Calculated properties

amorphous SiO2 with 4.1 Si-CH3 per nm², O atom (in O2; bonded to O, and to C of the surface) of reacted O3 (split into CH3O (with CH3 from the slab, with no bond to the surface) and O2 (on C and Si)), coverage 0.69 per nm² | PBEsol ΔSCF on r2SCAN+rVV10 geometries (remark: its lab check passed, but had no case like this; one small patch, and a learned potential made the glass; other products may be lower; less sure, as electrons probably drifted into a level that the hole pulls down) | core-level O 1s binding energy (from the vacuum level of the adsorbate-free surface, calibrated to one measured line) 538.69 eV | core-level O 1s binding-energy shift (relative to the substrate's own line) 1.39 eV
hydroxylated (-111) surface of monoclinic HfO2 with 2.3 terminal and 2.3 bridging OH groups per nm², O atom (bonded to C, and to Hf of the surface) of intact adsorbed tBuCOOH, at a coverage of 0.76/nm² | r2SCAN ΔSCF on r2SCAN+rVV10 geometries (remark: its lab check passed, but had no case like this; at best metastable, as a reacted form is lower) | core-level O 1s binding energy (from the vacuum level of the adsorbate-free surface, calibrated to one measured line) 537.28 eV | core-level O 1s binding-energy shift (relative to the substrate's own line) 2.08 eV | initial-state part of the O 1s shift (relative to the substrate's own line) 0.95 eV | final-state (screening) part of the O 1s shift (relative to the substrate's own line) 1.13 eV
hydroxylated α-Al2O3(0001) (15.3 bridging OH/nm²), surface O atom (bonded to H, and to Sn of the adsorbate; 3.2 Å above the adsorbate-free surface's top heavy atom) beside reacted SnF4 (split into F3HOSn (with OH from the slab, on O) and F (on Al)), at a coverage of 0.73/nm² | PBEsol ΔSCF on r2SCAN+rVV10 geometries (remark: its lab check passed, but had no case like this; other products may be lower; less sure, as electrons probably drifted into a level that the hole pulls down) | core-level O 1s binding energy (from the vacuum level of the adsorbate-free surface, calibrated to one measured line) 536.42 eV | core-level O 1s binding-energy shift (relative to the substrate's own line) 2.08 eV
clean amorphous InGaZnO4, O atom (bonded to N) of intact adsorbed N2O, at a coverage of 0.86/nm² | HSE06 ΔSCF on r2SCAN+rVV10 geometries (remark: its lab check passed, but had no case like this; one small patch, and a learned potential made the glass; less sure, as electrons probably drifted into a level that the hole pulls down) | core-level O 1s binding energy (from the vacuum level of the adsorbate-free surface, calibrated to one measured line) 541.73 eV | core-level O 1s binding-energy shift (relative to the substrate's own line) 5.68 eV